Al$_{4}$P$_{3}$As (Pmm2) by PET-OMat-S (machine-learned potential) → energy relative to the Amm2 order -0.955 meV/atom
GaScO$_{3}$ (Cm), +5.4% shear strain between [001] and [010] by PET-OMAD-S (machine-learned potential) → energy relative to the unstrained cell 6.166 meV/atom, shear stress 3.200 GPa
InGaS3 (C2/m), +2% biaxial strain in the (100) plane by DFT-PBE → electron effective mass 0.11 m_e
InAg$_{3}$O$_{2}$ (Cmme), at 6 GPa by DFT-PBEsol → volume 15.7 Å³/atom
InSb (Pmmn), -3% uniaxial strain along [010], other dimensions held by DFT-PBE (remark: doubtful) → energy relative to the unstrained cell 8.463 meV/atom
In$_{2}$GaAl$_{2}$P$_{5}$ (Cm), -2% biaxial strain in the (010) plane by DFT-PBE → energy relative to the unstrained cell 8.737 meV/atom, mean in-plane stress, positive in tension -3.051 GPa
SnSiC2 (P3m1) by DFT-PBE → hole mass (harmonic mean over directions) 0.472 m_e
MnSe (R-3m) by vdW-DF → largest spin moment on one atom 4.354 μB
Ge$_{3}$N$_{4}$ (I-43d) by SCAN → volume 11.2 Å³/atom
Hf$_{2}$N$_{2}$O (Cmcm), on the lattice of Ti2N2O by DFT-PBEsol (remark: doubtful) → electron effective mass 0.22 m_e
InGaZnO$_{4}$ (R3m), -1.5% uniaxial strain along [0001] by DFT-PBEsol → energy relative to the unstrained cell 1.504 meV/atom, uniaxial stress, positive in tension -2.608 GPa
CsKCrF5 (Cmcm) by PBE+U → magnetic moment 0.38 μB/atom
B2 MnV by DFT-PBE (remark: without LO-TO splitting) → highest zone-center phonon 250 cm-1
LiAl (P4/mmm) by PBE+D3(BJ) → density of states within about 0.2 eV of the Fermi level 0.259 states/eV per atom, mean Fermi velocity 10.95 10⁵ m/s
CoPtNi2Al4 (I4/mmm), -1.5% biaxial strain in the (001) plane, other dimensions held by DFT-PBE → magnetic moment 0.11 μB/atom
Hf$_{2}$MoN$_{3}$ (Immm), at 12 GPa by revTPSS → calculated band gap 0.00 eV